DFT results

Crystal; Symmetry; System; Method; Remark; Result
wurtzite GaN; P63mc; Fe on Ga's site next to In on Ga's site, charge +1, spin 2, about Cs symmetry, nucleus: N with 1 Fe at 1.94 Å and 3 Ga at 1.98 to 1.99 Å, 1.94 Å from the atom with the most spin; DD-PBE0 on HSE06 geometries; -; "isotropic part of the nitrogen-14 hyperfine tensor 5.05 MHz; axial part b of the ¹⁴N hyperfine interaction (A∥ = a_iso + 2b) -1.15 MHz; CQ(¹⁴N) 0.75 MHz; N↑ − N↓ in the atom's Voronoi cell 0.103 electrons"
wurtzite AlN; #186; scandium–nitrogen complex (Sc_Al–N_i), charge +2, spin 1/2, about Cs symmetry, nucleus: N with 4 Al at 1.84 to 1.91 Å, 3.02 Å from the atom with the most spin, mean of 2 alike; PBEsol on HSE06 geometries; -; "isotropic part of the nitrogen-14 hyperfine tensor 2.05 MHz; axial part b of the ¹⁴N hyperfine interaction (A∥ = a_iso + 2b) 1.07 MHz; N↑ − N↓ in the atom's Voronoi cell 0.019 electrons"
c-BN; -; substitutional cobalt impurity at the boron site, charge 0, spin 1, about Cs symmetry, nucleus: N with 3 B at 1.51 to 1.53 Å and 1 Co at 1.79 Å, 1.79 Å from the atom with the most spin; PBEsol on HSE06 geometries; -; "isotropic part of the nitrogen-14 hyperfine tensor 2.53 MHz; axial part b of the ¹⁴N hyperfine interaction (A∥ = a_iso + 2b) 3.32 MHz; CQ(¹⁴N) -0.84 MHz; N↑ − N↓ in the atom's Voronoi cell 0.121 electrons"
β-Si3N4; -; iridium at an interstitial site, charge +1, spin 1, about S6 symmetry, nucleus: N with 3 Si at 1.73 to 1.74 Å, 3.29 Å from the atom with the most spin, mean of 6 alike; r²SCAN on HSE06 geometries; in a test radical the isotropic part was over 25% off the all-electron value; "isotropic part of the nitrogen-14 hyperfine tensor -0.44 MHz; axial part b of the ¹⁴N hyperfine interaction (A∥ = a_iso + 2b) 0.09 MHz"
alpha-Al2O3; -; hafnium–nitrogen complex (Hf_Al–N_O), charge +1, spin 1/2, about C1 symmetry, nucleus: N with 3 Al at 1.91 to 2.06 Å and 1 Hf at 2.16 Å, part of the defect and with the most spin; r²SCAN on HSE06 geometries; in a test radical the isotropic part was over 25% off the all-electron value; "isotropic part of the nitrogen-14 hyperfine tensor 45.7 MHz; axial part b of the ¹⁴N hyperfine interaction (A∥ = a_iso + 2b) 37.5 MHz"